compound  symmetry  system  functional  remark  result
F substituting for Cu at the Σ5 (310)[001] symmetric tilt grain boundary in fcc Cu  -  one F atom per 0.20 nm² of boundary, pulled along its normal at 0 K with the lateral lattice held, 40-site bicrystal 3.6 Å across at its narrowest with boundaries 12 Å apart  DFT-r2SCAN  not checked against measurements; usually a few % past an instability  σ_ideal (peak normal tensile stress) 12.9 GPa
(112)[1-10] symmetric tilt grain boundary in C11b MoSi2  -  pulled along its normal at 0 K with the lateral lattice held, 42-site bicrystal 4.5 Å across at its narrowest with boundaries 14 Å apart, 450 eV cutoff  RPBE  not checked against measurements; usually a few % past an instability  σ_ideal (peak normal tensile stress) 22.8 GPa
La2O3  P-3m1  A-type structure, in tension along [2-1-10], other stresses relaxed  DFT-r2SCAN  this method missed its lab check; in r2SCAN an instability sets in before the peak  ideal tensile strength (first maximum of the true stress) 15.9 GPa; theoretical strength as a fraction of the modulus of elasticity E 0.183
GaAs  No. 216  ordered alloy with manganese at a site fraction x = 1/8 on the gallium sublattice, neutral Ga7MnAs8 cell of symmetry F-43m, in tension along [111], other stresses relaxed  DFT-r2SCAN  not checked against measurements; earlier instabilities weren't tested  ideal tensile strength (first maximum of the true stress) 12.6 GPa; engineering tensile strain at peak stress 16.6 %; solute-induced relative change in the host's ideal strength in tension -4.0 %
Mo  Im-3m  ordered alloy with Bi on 1 of 16 Mo sites, neutral Mo15Bi cell of symmetry Pm-3m, in tension along [100], other stresses relaxed  DFT-r2SCAN  not checked against measurements; earlier instabilities weren't tested  ideal tensile strength (first maximum of the true stress) 22.2 GPa; engineering tensile strain at peak stress 13.5 %; solute-induced relative change in the host's ideal strength in tension -29.6 %
pristine fcc Au  -  pulled normal to (111) at 0 K with the lateral lattice held and no shear, in its smallest cell, which allows no slip  DFT-PBEsol  not checked against measurements  σ_ideal (peak normal tensile stress) 16.0 GPa
HfB2  P6/mmm  AlB2-type structure, in tension along [2-1-10], other stresses relaxed  DFT-PBEsol  the same calculation in r2SCAN missed its lab check; in r2SCAN an instability sets in before the peak  ideal tensile strength (first maximum of the true stress) 65.1 GPa
AlAs  No. 216  under a constant hydrostatic pressure of 4 GPa, in tension along [100], other stresses relaxed, stress and strain counted from the hydrostatic state  RPBE  not checked against measurements; in r2SCAN an instability sets in before the peak  ideal tensile strength (first maximum of the true stress) 23.9 GPa; engineering tensile strain at peak stress 30 %
Ru  No. 194  ordered alloy with silicon at a site fraction x = 1/16 on the ruthenium sublattice, neutral Ru15Si cell of symmetry P-6m2, in tension along [0001], other stresses relaxed  DFT-PBEsol  not checked against measurements; earlier instabilities weren't tested; the pure host has one before its peak  ideal tensile strength (first maximum of the true stress) 38.3 GPa; engineering tensile strain at peak stress 11.2 %; solute-induced relative change in the host's ideal strength in tension -19.7 %
BN  No. 194  layered hexagonal structure, in tension along [2-1-10], other stresses relaxed  rev-vdW-DF2  the same calculation in r2SCAN+rVV10 missed its lab check; in r2SCAN+rVV10 an instability sets in before the peak  ideal tensile strength (first maximum of the true stress) 112.1 GPa
MoS₂  No. 194  2H polytype, in tension along [10-10], other stresses relaxed  r2SCAN+rVV10  this method missed its lab check  ideal tensile strength (first maximum of the true stress) 26.0 GPa; theoretical strength as a fraction of the modulus of elasticity E 0.121
InP  No. 216  ordered alloy with sulfur at a site fraction x = 1/8 on the phosphorus sublattice, neutral In8P7S cell of symmetry F-43m, in tension along [111], other stresses relaxed  HSE06 on r2SCAN geometries  not checked against measurements; a rough estimate, from a coarse k-mesh; earlier instabilities weren't tested  theoretical tensile strength (estimated at the strain of the r2SCAN stress peak) 9.28 GPa
Cu3Sn  Pmmn  D0a structure, axes b < c < a, in tension along [001], other stresses relaxed  DFT-PBEsol  the same calculation in r2SCAN missed its lab check  ideal tensile strength (first maximum of the true stress) 6.76 GPa
TaAl3  I4/mmm  D022 structure, under a constant hydrostatic pressure of 4 GPa, in tension along [100], other stresses relaxed, stress and strain counted from the hydrostatic state  DFT-PBEsol  not checked against measurements; in r2SCAN an instability sets in before the peak  ideal tensile strength (first maximum of the true stress) 22.2 GPa; engineering tensile strain at peak stress 13.8 %
ZrN  No. 225  under a constant hydrostatic tension of 2 GPa, in tension along [100], other stresses relaxed, stress and strain counted from the hydrostatic state  DFT-PBEsol  not checked against measurements; in r2SCAN an instability sets in before the peak  ideal tensile strength (first maximum of the true stress) 30.0 GPa; engineering tensile strain at peak stress 12.5 %
Ag  No. 225  in tension along [211], other stresses relaxed  DFT-r2SCAN  this method missed its lab check; in r2SCAN an instability sets in before the peak  ideal tensile strength (first maximum of the true stress) 6.74 GPa; theoretical strength as a fraction of the modulus of elasticity E 0.087
defect-free WC-type TaN  -  pulled normal to (0001) at 0 K with the lateral lattice held and no shear, in its smallest cell, which allows no slip  DFT-PBEsol  not checked against measurements  σ_ideal (peak normal tensile stress) 112.9 GPa